Calculated properties

bare W(110) versus amorphous HfO2 with 6.7 OH per nm², initial uptake of tetrakis(dimethylamido)hafnium after the inhibitor pyrrole (100 Pa; a full layer wherever it stays), precursor at 10 Pa | transition-state theory on r2SCAN+rVV10 (no better than guessing on published processes) (remark: this method missed its lab check on sticking probabilities; first steps on ideal surfaces, not a film's selectivity; one patch of a glass that a learned potential made; this approach missed its lab check on selectivity; uptake on HfO2 is rough; uptake on W(110) is rough) | orders of magnitude by which uptake on W(110) is faster than on HfO$_{2}$ at 150 °C: -11.0